First-principles data

A Si atom (bonded to 4 O at 1.61 to 1.62 Å; bonded to the added O; 4.7 Å into the amorphous SiO2 from the interface) at interstitial O (charge -1; spin moment 1 μB; 4.1 Å into the amorphous SiO2 from the interface) in a stack of SiO2 on (001) silicon under 1.5% in-plane biaxial compression was studied in PBEsol ΔSCF on HSE06 geometries (remark: atoms' shifts narrowly missed their lab check; one small model of the interface; includes a wider rearrangement of the stack; atoms move off their sites; a lower structure may be missing; the frozen core made Si's shifts 12% too large in test molecules; includes this model's interface dipole), where its screening contribution to the Si 2p binding-energy shift with respect to the average inside the silicon without the defect equals 2.26 eV.

Within PBEsol ΔSCF on HSE06 geometries, a Si atom (bonded to 3 Si at 2.35 to 2.41 Å; 2.2 Å from the defect's centre; 7.3 Å into the Si0.75Ge0.25 from the Si0.75Ge0.25/SiO2 interface at the channel's lower face) at a Si vacancy (charge -1; spin moment 1 μB; 7.3 Å into the Si0.75Ge0.25 from the Si0.75Ge0.25/SiO2 interface at the channel's upper face) in a stack of HfO2/SiO2 on Si0.75Ge0.25(001) strained to Si (remark: atoms' shifts narrowly missed their lab check; one small model of the interface; the alloy is an ordered stand-in; includes a move of the unpaired electrons, which photoemission may not show; the frozen core made Si's shifts 12% too large in test molecules) is found to have a final-state relaxation contribution to the Si 2p BE shift vs. the same atom with no defect of -0.50 eV.

A Si atom (bonded to 4 O at 1.58 to 1.73 Å; 2.6 Å from the defect's centre; 0.7 Å into the amorphous SiO2 from the interface) at an O vacancy (charge +2; 1.9 Å into the amorphous SiO2 from the interface) in a stack of amorphous SiO2 with a monoclinic HfO2(001) overlayer was studied in PBEsol ΔSCF on HSE06 geometries (remark: atoms' shifts narrowly missed their lab check; one small model of the interface; includes a wider rearrangement of the stack; the frozen core made Si's shifts 12% too large in test molecules), where its Si 2p final-state shift, referenced to the mean peak position in the interior of the pristine amorphous SiO2 equals -0.50 eV.